Simulation summary

formula  symmetry  theory  remark  result
PtTiSe3Te  P3m1  rVV10  -  density of states within about 0.4 eV of the Fermi level 0.532 states/eV per atom
IrCoNb2  Pmn21  MACE-MPA-0 (machine-learned potential)  doubtful: it relaxed to a cell whose proportions differ from the given one's by over 8%  transverse speed of sound in a polycrystal 2.184 km/s; elastic Debye temperature 292.8 K